Computed values

With HSE06, we obtain for CsAu₂Bi (I4₁/amd, tetragonal) a computed VBM–CBM gap of 0.00 eV.
Calculations on KNaRe₂O₈ (I4̄, tetragonal) with r²SCAN yield a computed VBM–CBM gap of 4.36 eV.
Calculations on In3GaS4 (Cm) with DD-r2SCANH with spin-orbit coupling yield a computed VBM–CBM gap of 2.38 eV.
With DD-r2SCANH, we obtain for KSi (P4̄3n, cubic) a computed VBM–CBM gap of 2.34 eV.